Calculated properties

According to r2SCAN+rVV10//rev-vdW-DF2, the Ir(CHD)* + O* → Ir* + cyclo-CH(O)CHCH2CH2CHCH* step on Ir(100) (chd: 1,3-cyclohexadiene) (remark: the same calculation in rev-vdW-DF2 missed its lab check; the saddle is only one stage's, and another may be higher; DFT didn't follow the whole path) has an E_TS − E_IS, with the reactants adsorbed separately as the initial state of 2.21 eV. According to optB88-vdW//rev-vdW-DF2, the Langmuir–Hinshelwood step Al(CH3)3* + MoF5* → Al(CH3)3F* + MoF4* on Mo(110) (remark: the same calculation in rev-vdW-DF2 missed its lab check; only an estimate, as no saddle converged; further bonds break past the saddle) has an E_TS − E_IS, with the reactants adsorbed separately as the initial state of 0.72 eV. According to optB88-vdW//rev-vdW-DF2, the ALD surface step SiH4* + F* → SiH3* + HF* on Rh(111) with 11.9 nm⁻² of preadsorbed F (periodic surface cell of 1.01 square nanometres) (remark: the same calculation in rev-vdW-DF2 missed its lab check on clean surfaces' barriers; it may split as it lands; a lower path, on which other bonds change too, may exist) has an E_TS − E_IS, with the reactants adsorbed separately as the initial state of 0.97 eV. At the optB88-vdW//rev-vdW-DF2 level, the reaction Al(CH3CH(CH2)CH3)* + H* → Al* + CH3CH(CH3)CH3* on Al/Cu-terminated θ-CuAl2(101) (remark: the same calculation in rev-vdW-DF2 missed its lab check) shows an E_TS − E_IS, with the reactants adsorbed separately as the initial state of 1.60 eV. According to optB88-vdW//rev-vdW-DF2, the reaction Ti(CH3)2Cp2* + H* → Ti(CH3)Cp2* + CH4* on Si-terminated C49-TiSi2(021) (axes a < c < b) (remark: the same calculation in rev-vdW-DF2 missed its lab check; the saddle is only one stage's, and another may be higher; the barrier may be far too high, as the path may not begin at the reactant's lowest pose; DFT didn't follow the whole path) has an E_TS − E_IS, with the reactants adsorbed separately as the initial state of 1.37 eV. According to r2SCAN+rVV10//rev-vdW-DF2, the reaction Ru(cymene)(chd)* + O* → Ru(chd)* + cyclo[C(CH(CH3)2)CH(O)CHC(CH3)CHCH]* on Ru(0001) precovered with 5.0 O per nm² (1.59 nm² cell, chd: 1,3-cyclohexadiene, cymene: p-cymene) (remark: the same calculation in rev-vdW-DF2 missed its lab check on clean surfaces' barriers; only an estimate, as no saddle converged) has an E_TS − E_IS, with the reactants adsorbed separately as the initial state of 1.65 eV. According to rev-vdW-DF2, *Hf(NH)I + *H → *Hf(NH) + *HI on the mixed Hf/N-terminated HfN(100) surface (remark: this method missed its lab check; freeing the products takes more than this barrier; probably too high; only an estimate, as no saddle converged; a reactant or product has no intact minimum) has an E_TS − E_IS, with the reactants adsorbed separately as the initial state of 3.25 eV. At the rev-vdW-DF2 level, the reaction of adsorbed Al(CH3)3I with adsorbed ZrI3 to adsorbed Al(CH3)2I and adsorbed Zr(CH3)I3 on Al-terminated D0₂₃-ZrAl3(110) (remark: this method missed its lab check; an adsorbate has partly split; the saddle is only one stage's, and another may be higher; the barrier may be too low, as DFT didn't follow the whole path; DFT didn't follow the whole path) shows an E_TS − E_IS, with the reactants adsorbed separately as the initial state of 0.36 eV.